Simulation summary

3C-SiC (space group F-43m), (110) surface, 12.3 Å film, hydrogen-capped by SevenNet-0 (machine-learned potential) -> surface energy γ relative to the bulk crystal and gas-phase H2 -0.223 J/m2
Ti3Mo3C2P4 (space group P-3m1), neutral P-on-C antisite, 48-atom cell by r²SCAN+D3(BJ)-ATM -> DOS near E_F (about ±0.4 eV) 0.407 states/eV per atom
α-cristobalite SiO2(001) surface (space group P41212, No. 92), 5.3 Å film by DFT (PBEsol) -> surface energy γ 2.0 J/m2 [experiment: SiO2 (amorphous): mean surface energy = 0.259 J/m² (296 K, surface enthalpy, dried precipitated silica gel, heat of solution calorimetry)]
ScGa3Al2N6 (space group Cm, No. 8) by r2SCAN meta-GGA -> E_f -1.2 eV atom⁻¹
Hf3Si2(100) surface (space group P4/mbm, No. 127), 3.5 Å film by r2SCAN meta-GGA -> WF 3.8 eV
Sb4Se3Te3 (space group Pm), sheet, 1 layer by PBE+D3 (remark: doubtful: it includes the strain energy of another functional's geometry) -> E_f -0.1 eV atom⁻¹
Al8Se5S3 (space group P3m1, No. 156), Cd_Al (site 5 of 8), 1 in 24 by r²SCAN+D3(BJ) (remark: doubtful) -> total spin moment m_s of the cell 1 μB
NbCoPb(110) surface (space group F-43m, No. 216), 10.6 Å film by r²SCAN+rVV10 (remark: doubtful: it includes the strain energy of another functional's geometry) -> surface energy γ 2.2 J/m2
B2 NiAl(110) surface (space group Pm-3m, No. 221), 12.2 Å film by DFT (PBE) (remark: doubtful: it includes the strain energy of another functional's geometry) -> surface energy γ 1.5 J/m2
scheelite ZrGeO4(001) surface, 8.0 Å film by PBE0@PBE -> theoretical direct gap E_g,dir 6.364 eV
AlB2-type HfB2 (space group P6/mmm), Ga substituting for B, 1 in 16 by r2SCAN meta-GGA (remark: doubtful) -> ΔE_sub 3.2 eV
Bi2Te3 (space group R-3m, No. 166) by HSE06@PBE -> theoretical band-gap energy 0.5 eV [experiment: band gap = 0.13 eV (trigonal)]
PtCu2Al2 (space group C2/m), (001) surface, 13.4 Å film by DFT (PBEsol) -> DOS near E_F (about ±0.2 eV) 0.294 states/eV per atom
Ce2ZrS6 (space group P-3m1, No. 164), Ce_Zr×, 36-atom cell, from the pure elements by r²SCAN+D3(BJ)-ATM (remark: doubtful: it includes the strain energy of another functional's geometry) -> energy of formation -0.9 eV
ZrTa2WC4 (space group Cmmm), Nb substituting for W, 1 in 4 by DFT (PBE) -> ΔE_sub -1.4 eV
GeSiO4 (space group Cmmm, No. 65) by r2SCAN meta-GGA -> a 6.047 Å, unit-cell parameter b 6.112 Å, c 2.776 Å
WRu (space group R-3m), (11-20) surface, 8.3 Å film by DFT (PBEsol) -> surface energy γ 3.0 J/m2
In7As4Sb3 (space group P1, No. 1), Cd_In (site 2 of 4), 1 in 14 by DFT (PBE) -> ΔE_sub 0.6 eV
MnZnAl4Te8 (space group P1, No. 1), Li_i×, 28-atom cell, from the pure elements by PET-OMat-S (machine-learned potential) -> energy of formation -1.1 eV
HfTiSi4 (space group P-1, No. 2), Y_Hf, 1 in 6 by DFT (PBE) -> ΔE_sub 0.5 eV
AlGa3Te2Se2 (space group P3m1, No. 156) by PET-OMat-S+D3(BJ) (machine-learned potential) -> E_f -0.4 eV atom⁻¹
Li2PdIn (space group F-43m, No. 216), Li_Pd×, 32-atom cell, from the pure elements by DFT (PBE) -> energy of formation 1.0 eV
MgCdZnS3 (space group C2221, No. 20) by DFT (PBEsol) -> mean atomic volume 22 Å^3/atom
GaSb (space group P4/nmm) by DFT (PBE) (remark: doubtful) -> c 5.098 Å